Calculated properties

Formula	Case	Theory	Remark	Kinetic energy of the substrate at t = 379 fs [eV]
clean Pt(111) surface	one impact of a neutral 6.8 eV Xe atom, incident at 45° from the normal, on a line that passes 1.69 Å from Pt at the top and 0.41 Å from Pt at the top, slab at 0 K, depths below the host's highest atom, negative above it	r2SCAN molecular dynamics	one trajectory, not a mean	0.93